{"formula": "CsSrBr3", "sg": "R3c", "case": "(11-20) slab, 8.4 Å film", "xc": "r2SCAN meta-GGA", "electron affinity [eV]": 1.87}
{"formula": "Ge3SSeTe", "sg": "Cm", "case": "(010) surface, 9.9 Å film", "xc": "HSEsol", "electron affinity [eV]": 4.13}
{"formula": "Ag2SiSe3", "sg": "Cmc21", "case": "(100) surface, 12.0 Å film", "xc": "DFT-LDA", "electron affinity [eV]": 4.56}
{"formula": "Au2ZnAt4", "sg": "I-42m", "case": "(101) surface, 11.4 Å film", "xc": "r2SCAN meta-GGA", "electron affinity [eV]": 3.93}